| Crystal | Space group | System | Theory | Remark | Result |
|---|---|---|---|---|---|
| monoclinic C6Hf2Si3Ti | Cm | - | PBE | - | highest Γ-point phonon frequency of the simulation cell 755.3 cm⁻¹; alloy formation enthalpy from the R3m parent compounds HfSiC2 and TiSiC2 -2.270 meV per atom |
| trigonal Si3Sn | P3m1 | - | GFN1-xTB (tight binding) | - | highest Γ-point phonon frequency of the simulation cell 448.0 cm⁻¹; mixing energy relative to Si and Sn in the P63/mmc structure 83.22 meV per atom |
| cubic Ga3InSb4 | P-43m | - | PBE | doubtful | highest Γ-point phonon frequency of the simulation cell 188.4 cm⁻¹ |
| tetragonal As2In4PSb | P-42m | - | GFN1-xTB (tight binding) | - | highest Γ-point phonon frequency of the simulation cell 317.5 cm⁻¹ |
| tetragonal indium orthovanadate | I41/a | - | PBEsol | - | highest Γ-point phonon frequency of the simulation cell 812.0 cm⁻¹ |
| SiTeS | I212121 | - | PBEsol | - | highest Γ-point phonon frequency of the simulation cell 500.6 cm⁻¹; alloy formation enthalpy from the I-42d parent compounds SiS2 and SiTe2 30.07 meV per atom |
| CuAu-ordered GaAlAs2 | P-4m2 | - | SevenNet-0 (machine-learned potential) | - | highest Γ-point phonon frequency of the simulation cell 314.1 cm⁻¹ |
| orthorhombic AsGaInP | Pmc21 | - | r2SCAN | - | highest Γ-point phonon frequency of the simulation cell 357.3 cm⁻¹ |
| trigonal Ca3I8Pb | P-3m1 | - | PBEsol+D3(BJ) | - | highest Γ-point phonon frequency of the simulation cell 228.9 cm⁻¹; alloy formation enthalpy from the P-3m1 parent compounds PbI2 and CaI2 1.055 meV per atom |
| rock-salt SnSe | Fm-3m | - | LDA | - | highest Γ-point phonon frequency of the simulation cell 95.85 cm⁻¹ |
| scheelite-type lutetium vanadate | I41/a | - | PBEsol | - | highest Γ-point phonon frequency of the simulation cell 825.6 cm⁻¹ |
| cubic AlIn3Sb4 | P-43m | - | PBEsol | - | highest Γ-point phonon frequency of the simulation cell 291.0 cm⁻¹ |
| cubic AlGa3P4 | P-43m | - | GFN1-xTB (tight binding) | - | highest Γ-point phonon frequency of the simulation cell 361.1 cm⁻¹; alloy formation enthalpy from the F-43m parent compounds GaP and AlP -34.48 meV per atom |
| trigonal K3O2S | P3 | - | SevenNet-l3i5 (machine-learned potential) | - | highest Γ-point phonon frequency of the simulation cell 817.4 cm⁻¹ |
| cubic Ag3CuI4 | P-43m | - | PBE | - | highest Γ-point phonon frequency of the simulation cell 117.9 cm⁻¹ |
| cubic Cl3FLi4 | Pm-3m | - | r2SCAN+D3(BJ)-ATM | - | highest Γ-point phonon frequency of the simulation cell 346.5 cm⁻¹ |
| orthorhombic AgBiBrCsI5K | Imm2 | - | PET-OMAD-S (machine-learned potential) | - | highest Γ-point phonon frequency of the simulation cell 142.5 cm⁻¹ |
| BaSrPbHfO6 | F-43m | - | PBEsol | - | highest Γ-point phonon frequency of the simulation cell 785.5 cm⁻¹ |
| boron monophosphide | - | two-dimensional (2D) nanosheet | PBE+D4 | - | highest Γ-point phonon frequency of the simulation cell 973.5 cm⁻¹ |
| tetragonal HfO6RuSr2 | I4/m | - | MACE-MPA-0 (machine-learned potential) | - | highest Γ-point phonon frequency of the simulation cell 729.7 cm⁻¹ |
| orthorhombic Ag2CS3 | Cmc21 | - | r2SCAN | - | highest Γ-point phonon frequency of the simulation cell 922.5 cm⁻¹ |
| In2GaSn3 | I-4m2 | - | PET-OMAD-S (machine-learned potential) | - | highest Γ-point phonon frequency of the simulation cell 152.0 cm⁻¹ |
| orthorhombic C5HfTa3W | Imm2 | - | PET-MAD-S 1.6 (machine-learned potential) | - | highest Γ-point phonon frequency of the simulation cell 633.9 cm⁻¹ |
| trigonal O4SiSn | P321 | - | SevenNet-l3i5 (machine-learned potential) | - | highest Γ-point phonon frequency of the simulation cell 1139 cm⁻¹ |